Simulation summary

alpha-quartz SiO2 in P3221, Sb_Si defect, charge 0, spin 1/2, about C1 symmetry, nucleus: Si with 4 O at 1.60 to 1.63 Å, 3.08 Å from the atom with the most spin by r²SCAN on HSE06 geometries → net spin on the atom (in its Voronoi cell) 0.000 electrons
N on O's site in amorphous In-Ga-Zn oxide (In:Ga:Zn = 1:1:2), at an O site originally bonded to Ga at 1.80 Å, Ga at 1.88 Å, Zn at 1.96 Å by HISS (remark: a learned potential made the glass; not checked against measurements, and a related check on crystals missed; a single hole may be bound too weakly; one site in one model) → effective correlation energy U 0.94 eV
low-density amorphous InGaZnO4 (5.24 g/cm³), O atom (bonded to 1 In, 1 Ga and 1 Zn; 3.39 Å from the defect) at an O vacancy (charge 0; the missing O was bonded to 2 In, 1 Ga and 1 Zn; nearest metals Ga at 1.6 Å, Zn at 1.7 Å, In at 2.5 Å, In at 3.2 Å and Ga at 3.8 Å) by r2SCAN (remark: such values missed their lab check; a learned potential made the glass) → quadrupole coupling C_Q of ¹⁷O 5.23 MHz, field-gradient asymmetry η 0.31
β-Si3N4 in P63/m, C on Si's site next to interstitial H, charge 0, spin 1/2, about Cs symmetry, nucleus: Si with 4 N at 1.72 to 1.77 Å, 2.72 Å from the atom with the most spin, mean of 2 alike by HSE06 (remark: this charge is never the stable one; the isotropic part lacks core polarization) → isotropic ²⁹Si hyperfine coupling a -27.2 MHz, axial ²⁹Si hyperfine coupling b (A∥ = a + 2b) -1.85 MHz